Computed values

C12H20CoN2O12 (#2); r2SCAN+U+rVV10 shifted to the HSE06 gap; refractive index for 589 nm light polarised at an angle of 27° to the a-axis: 1.50; refractive index at 46° from [001] at a wavelength of 589 nm: 1.82; RI at 589 nm (vibration direction 42° from b): 2.09
Ti4PbS8 (#166); DFT (r2SCAN); DOS at E_F: 0.48 per eV per atom